Simulation summary

ordered Hf0.25Zr0.75F2 (space group R3m, no. 160) | SevenNet-0+D3(BJ) (machine-learned potential) | lowest q = 0 optical phonon frequency ν_opt (minus sign if imaginary) 65.04 cm⁻¹